Formula & Symmetry & Case & Method & Remark & Result \\
\hline
Cs2GeBr6 & Fm-3m & (110) surface, 15.1 Å film & r2SCAN meta-GGA & - & E$_{vac}$ − E$_{VBM}$ 6.65 eV \\
IrIn$_3$ (010) & Cmcm & 9.6 Å film & PET-OMAD-S (machine-learned potential) & - & specific surface energy 0.91 J/m2 \\
Sc$_6$Se$_2$S$_3$ & C2/m & substitutional P on the S site (site 2 of 2), 1 in 9 & HISS & - & DOS within ~0.4 eV of E$_F$ 0.372 states/eV per atom \\
Ir$_2$CoNi & - & film with its surfaces parallel to the (100) planes, about 7 Å thick & r2SCAN meta-GGA & - & net spin moment 0.79 μB/atom \\
Pd$_2$AuZn & P4/mmm & substitutional Cu on the Au site, 1 in 8 & SG4 & - & substitution energy E$_{sub}$ 0.15 eV \\
Ba4Sr2O5N & P1 & middle pair & PET-OMat-S (machine-learned potential) & doubtful: the cell, or its vacuum, may be too small for this result & pair interaction energy E$_{int}$ (negative values indicate attraction) 0.018 eV \\
Ba$_2$La$_4$As$_3$N$_2$ & I4/mmm & neutral vacancy on the N sublattice, 33-atom cell, from the pure elements & PET-OMAD-S (machine-learned potential) & - & formation energy 2.45 eV \\
YTi$_2$Pd$_9$ & P4/mmm & neutral Ti on the Pd site (site 2 of 4), 24-atom cell & r2SCAN+SOC & - & DOS within ~0.4 eV of E$_F$ 0.515 states/eV per atom \\
BaCa$_3$Zr$_2$Ti$_2$O$_{12}$ & R3m & - & DFT (PBEsol) & - & formation energy per atom -3.26 eV atom⁻¹ \\
Na$_3$BrI$_2$ (110) & I4/mmm & 6.3 Å film & HSE06 hybrid DFT & - & avg. NN distance r$_{NN}$ 3.021 Å; film thickness t from the outermost nuclear positions 3.531 Å; minimum interatomic distance 2.892 Å \\
Ta3WCo8 & P3m1 & Nb substituting for Ta (next to 12 Co, 1 Ta and 3 W), 1 in 9 & r2SCAN meta-GGA & - & DOS within ~0.4 eV of E$_F$ 1.375 states/eV per atom \\
Cu$_7$BiO$_{12}$ & Im$\bar{3}$ & neutral vacancy on the Cu sublattice (4-fold site), 40-atom cell & DFT-LDA & - & DOS within ~0.4 eV of E$_F$ 0.589 states/eV per atom \\
CuAg$_3$Hg$_2$Sn$_2$Te$_8$ & C2 & - & DFT (PBEsol) & - & formation energy referenced to the I$\bar{4}$2m phases of Cu$_2$HgSnTe$_4$ and Ag$_2$HgSnTe$_4$ 1.015 meV per atom \\
La2PdAl6 & P-3m1 & (10-10) surface, 5.2 Å film & r2SCAN meta-GGA & - & specific surface energy 0.95 J/m2 \\
K$_2$HSBr & P2$_1$/m & neutral S self-interstitial, 40-atom cell, from the pure elements & HSE06 hybrid DFT & - & formation energy 0.75 eV \\
LiBi3O4At2 & Amm2 & (110) surface, 4.0 Å film & r2SCAN meta-GGA & - & specific surface energy 0.40 J/m2 \\